First-principles data

[r2SCAN+rVV10 with HSE06 band edges] TiO2(110) (brookite structure) covered by V(110): electron barrier = 0.256 eV
[r2SCAN with HSE06 band edges] Rh/InAs(001) Schottky contact (remark: this method failed a lab check: a barrier's change between two contacts on one III–V crystal; this method failed a lab check: a barrier's change between two nitrides or other such compounds on Si or Ge): electron barrier = -0.303 eV, hole barrier = 0.552 eV